Calculations on an In atom (neighbours O at 2.09, 2.15, 2.15, 2.19, 2.20 and 2.22 Å; nearest metal In at 3.07 Å; 2.77 Å from the defect) at interstitial H (charge +1; as a hydroxyl; nearest metals In at 2.6 Å, In at 2.6 Å, In at 2.6 Å, In at 2.8 Å and Zn at 2.8 Å) in a-InZnO (In:Zn = 5:1) with r²SCAN (remark: such values missed their lab check, which had only other elements; a learned potential made the glass; includes a lasting rearrangement of the glass) yield a ¹¹⁵In C_Q of -126 MHz and an electric field gradient asymmetry parameter of 0.62.

Calculations on an In atom (bonded to 6 O at 2.07 to 2.57 Å) in a-InZnO (In:Zn = 2:1) (undefected host, quenched structure no. 4) with LAK on r2SCAN geometries (remark: such values missed their lab check, which had only other elements; a learned potential made the glass; the sign means little, as η is near 1) yield a ¹¹⁵In C_Q of 172 MHz.